At the r2SCAN level, Hf6WO6N6 (No. 148) shows a shear modulus of 108 GPa and a Young's modulus of 283 GPa. According to r2SCAN, Nb9Ge2Sb (No. 165) has a shear modulus of 72 GPa and a Young's modulus of 191 GPa. At the r²SCAN+rVV10 level, PbSi2O6 (P42/mnm) shows a shear modulus of 124 GPa and a Young's modulus of 319 GPa. According to r2SCAN, Bi6Mo2TeO18 (No. 7) has a shear modulus of 51 GPa and a Young's modulus of 116 GPa.